Within PET-OMat-S (machine-learned potential), titanium vanadium nitride (TiVN) (No. 123) is found to have an elastic modulus C44 of 65.81 GPa, a Poisson's ratio (Voigt–Reuss–Hill average) of 0.316, a longitudinal wave speed c_L in a polycrystal of 7.817 km s⁻¹, a shear sound speed (polycrystalline) of 4.051 km s⁻¹ and a Θ_D (elastic) of 596.8 K.

K3P (potassium phosphide) (No. 194) was studied in PET-OMAD-S (machine-learned potential), where its elastic modulus C44 equals 5.17 GPa, its Poisson's ratio (Voigt–Reuss–Hill average) equals 0.301, its longitudinal wave speed c_L in a polycrystal equals 3.560 km s⁻¹, its shear sound speed (polycrystalline) equals 1.898 km s⁻¹ and its Θ_D (elastic) equals 194.6 K.

SrRuRhAs2 (I-4m2) was studied in PET-MAD-S 1.6 (machine-learned potential), where its elastic modulus C44 equals 15.37 GPa, its Poisson's ratio (Voigt–Reuss–Hill average) equals 0.314, its longitudinal wave speed c_L in a polycrystal equals 4.101 km s⁻¹, its shear sound speed (polycrystalline) equals 2.136 km s⁻¹ and its Θ_D (elastic) equals 261.6 K.

Ca2AgGa (Fm-3m) was studied in HSE06, where its elastic modulus C44 equals 33.86 GPa, its Poisson's ratio (Voigt–Reuss–Hill average) equals 0.259, its longitudinal wave speed c_L in a polycrystal equals 3.997 km s⁻¹, its shear sound speed (polycrystalline) equals 2.278 km s⁻¹ and its Θ_D (elastic) equals 256.1 K.

Within PET-MAD-S 1.6 (machine-learned potential), cadmium mercury zinc selenide (Cd2HgZnSe4) (No. 115) is found to have an elastic modulus C44 of 25.81 GPa, a Poisson's ratio (Voigt–Reuss–Hill average) of 0.339, a longitudinal wave speed c_L in a polycrystal of 3.499 km s⁻¹, a shear sound speed (polycrystalline) of 1.728 km s⁻¹ and a Θ_D (elastic) of 191.5 K.

TaPtCuZn intermetallic (No. 216) was studied in HSE06, where its elastic modulus C44 equals 102.0 GPa and its Poisson's ratio (Voigt–Reuss–Hill average) equals 0.399.

Within PET-MAD-S 1.6 (machine-learned potential), TaHf2CN (No. 160) is found to have an elastic modulus C44 of 108.4 GPa, a Poisson's ratio (Voigt–Reuss–Hill average) of 0.255, a longitudinal wave speed c_L in a polycrystal of 5.040 km s⁻¹, a shear sound speed (polycrystalline) of 2.891 km s⁻¹ and a Θ_D (elastic) of 400.8 K.

MgCdO2 (I-42d) was studied in PET-OMAD-S (machine-learned potential), where its elastic modulus C44 equals 46.55 GPa, its Poisson's ratio (Voigt–Reuss–Hill average) equals 0.373, its longitudinal wave speed c_L in a polycrystal equals 5.474 km s⁻¹, its shear sound speed (polycrystalline) equals 2.464 km s⁻¹ and its Θ_D (elastic) equals 344.3 K.